aqueous species Sn(C6H5O7)(OH)3²⁻, octahedral, singlet, ligand bound by 1 alcohol O and 2 carboxyl O, protonated at carboxyl O; ligand, in any protonation state: citrate | B3LYP-D4/C-PCM with 12 explicit outer waters | average bond distance between Sn and the ligand's alcohol O 2.087 angstrom | mean coordination bond length ⟨Sn–O(carboxyl)⟩ 2.151 angstrom | d_avg(Sn–OH) 2.046 angstrom | no. of H-bonds donated to outer H₂O 3 | nHB accepted from outer-shell waters 12